DFT results

Ca on Ga's site next to Ti on Ga's site in β-Ga2O3 (C2/m) (charge +1, spin 1/2, on the Ga site with 6 O at a mean 2.00 Å and the Ga site with 6 O at a mean 2.00 Å, about C1 symmetry, nucleus: O with 3 Ga at 1.84 to 1.97 Å, 2.79 Å from the atom with the most spin) was studied in hybrid DFT (HSE06), where its isotropic ¹⁷O hyperfine coupling a equals -13.1 MHz, its axial ¹⁷O hyperfine coupling b (A∥ = a + 2b) equals -11.0 MHz, its quadrupole coupling eQVzz/h of ¹⁷O equals 4.23 MHz, its field-gradient asymmetry η equals 0.48, its net spin on the atom (in its Voronoi cell) equals 0.061 electrons and its net s spin on the atom (in its PAW sphere) equals 0.002 electrons.